DFT results

- ZrN, thin (10-10)-oriented layer, thickness ≈ 8 Å: r2SCAN electronic density of states near the Fermi level (within about 0.2 eV) 0.358 states/eV per atom
- VN (11-20) surface [P6_3mc], 8.9 Å thick film: BLYP electronic density of states near the Fermi level (within about 0.2 eV) 0.905 states/eV per atom
- ScHfCu2 (110) surface [P4/mmm], 11.3 Å thick film: PBE electronic density of states near the Fermi level (within about 0.2 eV) 1.104 states/eV per atom
- fcc Cu: SCAN electronic density of states near the Fermi level (within about 0.2 eV) 0.285 states/eV per atom, Fermi velocity averaged over the Fermi surface 11.43 10⁵ m/s
- CrMnAlSb (001) surface [P2_1], 9.9 Å thick film: optB88-vdW electronic density of states near the Fermi level (within about 0.2 eV) 0.811 states/eV per atom, DOS spin polarization near EF -11.86 %, largest atomic spin magnetic moment 3.712 μB
- Mn2FeNi (110) surface [P4mm], 3.5 Å thick film: LDA electronic density of states near the Fermi level (within about 0.2 eV) 1.382 states/eV per atom, DOS spin polarization near EF -29.84 %, largest atomic spin magnetic moment 3.405 μB
- B2 NiAl (110) surface [Pm-3m], 12.1 Å thick film: PBEsol electronic density of states near the Fermi level (within about 0.2 eV) 0.476 states/eV per atom
- TaC, thin (110)-oriented layer, thickness ≈ 8 Å: optB88-vdW electronic density of states near the Fermi level (within about 0.2 eV) 0.331 states/eV per atom
- PtTe [R-3m], 2D sheet, 1-layer: LDA electronic density of states near the Fermi level (within about 0.2 eV) 0.612 states/eV per atom
- Co2PAs (010) surface [Pmn2_1], 5.2 Å thick film: PBE electronic density of states near the Fermi level (within about 0.2 eV) 0.994 states/eV per atom
- Fe2Ni3, (001) film, about 13 Å thick ({110} on the underlying cubic axes), with Pt for the outermost Ni: AM05 electronic density of states near the Fermi level (within about 0.2 eV) 0.963 states/eV per atom, DOS spin polarization near EF -64.42 %, largest atomic spin magnetic moment 2.876 μB
- FeNiB2 (010) surface [P2_1/m], 9.1 Å thick film: PBEsol (remark: doubtful) electronic density of states near the Fermi level (within about 0.2 eV) 0.453 states/eV per atom
- NiAs-type CrSb (10-10) surface [P6_3/mmc], 10.4 Å thick film: PBE electronic density of states near the Fermi level (within about 0.2 eV) 0.460 states/eV per atom, DOS spin polarization near EF 44.82 %, largest atomic spin magnetic moment 2.911 μB
- TaNbC2 (11-20) surface [P-6m2], 9.1 Å thick film: RPBE electronic density of states near the Fermi level (within about 0.2 eV) 0.557 states/eV per atom
- VS2 [P-3m1], 2D sheet, number of layers: 2: LDA electronic density of states near the Fermi level (within about 0.2 eV) 0.692 states/eV per atom
- HfTa2Si6 (001) surface [C222], 6.6 Å thick film: PBEsol electronic density of states near the Fermi level (within about 0.2 eV) 0.939 states/eV per atom